Calculated properties

With DFT-HSE06, we obtain for Mg on Hf's site next to Mg on Hf's site in HfO2 in Pca21 (charge -1, spin 1/2, about C1 symmetry, nucleus: Hf with 7 O at 2.04 to 2.30 Å, 2.3 Å from the atom with the most spin) (remark: this charge is never the stable one; the electron may be partly the host's own; the isotropic part lacks core polarization) an isotropic ¹⁷⁷Hf hyperfine coupling a of -6.54 MHz and an axial ¹⁷⁷Hf hyperfine coupling b (A∥ = a + 2b) of -0.44 MHz.